Simulation summary

Calculations on EtNH2 adsorbed on Si(100)-(2×1), with one Cl on each dimer atom (associative (non-dissociative) adsorption at 0.85 nm⁻²) with r²SCAN+rVV10 (remark: not checked against measurements) yield an adsorption energy (negative if bound) of -0.48 eV.
Calculations on pentakis(dimethylamido)tantalum adsorbed on a full inhibitor layer of bis(dimethylamino)dimethylsilane (bound by SiMe2(NMe2)2 + H* → SiC4H12N* + C2H7N; 0.7 per nm²) on methyl-functionalized amorphous SiO2 (model of SiOCH) with 2.8 Si-CH3/nm² and 1.4 OH/nm² (1.45 nm² supercell) with ωB97M-V//r²SCAN+rVV10 (remark: not checked against measurements; one patch of a glass that a learned potential made; the slab may have a lower form) yield a molecular adsorption energy (negative if bound) of -0.85 eV.
Calculations on Ru(EtCp)2 adsorbed on bare NiAl(110) (associative (non-dissociative) adsorption at 1.08 nm⁻²) with r²SCAN+rVV10 yield a net Bader charge on the adsorbate of -0.07 e and a work function change on adsorption of -0.69 eV.
With ωB97M-V//ωB97X-D3(BJ), we obtain for the gas-phase dissociation GeMeBr2 → GeBr2 + CH3 (remark: not checked against measurements) a bond dissociation energy at 0 K of 1.29 eV.
Calculations on carbon incorporated substitutionally at one lattice site 5.2 Å into ferromagnetic nickel from its (100) surface (C moves off-site on relaxation) with rev-vdW-DF2 yield a height of C above the clean surface's top atoms of -5.17 Å, a displacement of C from the lattice site of 1.62 Å, a distance from C to the nearest Ni of 1.82 Å, a Bader charge of C of -0.60 e, a change in the slab's magnetic moment of -3.0 μB and a largest displacement of a host atom of 0.10 Å.
With PBEsol, we obtain for the Sc-rich antiphase domain boundary on (1 0 0), displacement 1/2[1 -1 1], in CsCl-type ScAl (remark: not checked against measurements) an antiphase boundary energy (at the chemical potential of elemental Al) of 1.396 J/m².
With rev-vdW-DF2, we obtain for scission of surface-bound CH2CO into surface-bound CH2 and CO on Ru(10-15) (remark: the saddle is mainly another motion than the bond's breaking) a C-C distance in the transition state (breaking bond) of 1.49 Å, a magnitude of the transition state's imaginary frequency (rigid slab) of 101 cm-1, a net Bader charge on the adsorbate in the transition state of -0.42 e and a zero-point correction to the forward barrier of -0.04 eV.
Calculations on the 10 O atoms (those within 4 Å of the defect) at an O vacancy (charge 0; the missing O was bonded to 1 Ga and 2 Zn; nearest metals Zn at 1.8 Å, Zn at 2.4 Å, Ga at 3.5 Å, Zn at 3.6 Å and Zn at 3.6 Å) in non-crystalline InGaZnO4 with r2SCAN (remark: not checked against measurements; a learned potential made the glass; it may ionize in a larger cell; includes a lasting rearrangement of the glass) yield a mean initial-state O 1s binding-energy shift (relative to the same atoms without the defect) of -0.17 eV.
With rev-vdW-DF2, we obtain for Ti(C2H4)F3 adsorbed on Al-terminated Al3Ti(110) (remark: this method missed its lab check) a formation energy (against Ti(s), CH4(g), HF(g) and H2(g)) of -4.52 eV.
With binary-encounter-Bethe (BEB) theory on Hartree-Fock orbitals with an ωB97M-V threshold, we obtain for gaseous Mo(iPrCp)2 (name: bis(isopropylcyclopentadienyl)molybdenum) (remark: not checked against measurements; Hartree-Fock's electronic state may differ from DFT's) a total electron-impact ionization cross section at 8 eV of 0.457 Å², a total electron-impact ionization cross section at 10 eV of 1.83 Å², a total electron-impact ionization cross section at 12 eV of 3.88 Å², a total electron-impact ionization cross section at 15 eV of 7.74 Å², a total electron-impact ionization cross section at 20 eV of 16.6 Å² and a total electron-impact ionization cross section at 30 eV of 29.7 Å².
With r²SCAN+rVV10, we obtain for a free-standing ZrO2 slab (parent phase: tetragonal P42/nmc, orientation: (100), cation layers: 5) (pristine surface, indexed using lattice parameters 3.6, 3.6 and 5.2 Å) (remark: not checked against measurements) a mean cation Bader charge in cation layer 1 (counted from the surface, mean of both faces) of 2.62 e, a mean cation Bader charge in cation layer 2 (counted from the surface, mean of both faces) of 2.68 e and a mean cation Bader charge in cation layer 3 (counted from the surface, mean of both faces) of 2.66 e.
With HSE06, we obtain for tantalum at an interstitial site (Ta(i)) in beta-silicon nitride (q = +2, S = 3/2, approximately S6 symmetry) a net spin on all the N atoms of 0.52 electrons, a net spin on all the Si atoms of 0.24 electrons and a net spin on all the Ta atoms of 2.25 electrons.
With HSE06//r²SCAN+rVV10, we obtain for the reaction 1/2 Br2(g) → Br(surface) on initially clean Ge(100)-p(2×2) with buckled dimers after adsorption of 12.5 Br atoms per nm² (1.28 nm² surface cell) (remark: r2SCAN+rVV10 missed its lab check on metals; a rebuilt layer, which a real surface needn't reach) a mean reaction energy (from zero up to this coverage) of -1.23 eV and a mean reaction energy (from 9.4 per nm² up to this coverage) of -0.92 eV.
With r²SCAN-D4/SMD//B3LYP-D4, we obtain for H2O2-induced Ge–Ge bond oxidation in a Ge(GeH3)F2-GeH3 cluster modeling elemental Ge under aqueous conditions (1 M etchant, +3 explicit H2O, multi-step oxidation) (remark: this method missed its lab check; ωB97M-V's barriers for Ge and SiGe are far above those from measured etch rates) a Gibbs energy barrier at 25 °C (largest rise from the reactants or any minimum reached first) of 69.1 kJ/mol and a log10 of the Eyring rate per bond in s⁻¹ (25 °C, 1 mol/L of etchant) of 0.7.
Calculations on a random distribution of interstitial nitrogen in molybdenum disilicide [I4/mmm, no. 139] (concentration of 12.2 per 100 host sites, no thermal vibrations, isotropic average) with PBEsol + Kubo-Greenwood (remark: not checked against measurements; the true value may be far higher, owing to localization; the host has few or slow carriers, so it may be off severalfold; not fully relaxed) yield a residual resistivity of 639 μΩ cm and a residual resistivity per defect concentration of 53 μΩ cm per % of sites.
Calculations on removal of one neutral iodine atom from gaseous SiI3⁻ to leave SiI2⁻ with ωB97M-V//ωB97X-D3(BJ) (remark: not checked against measurements) yield a dissociation energy at 0 K of 3.02 eV.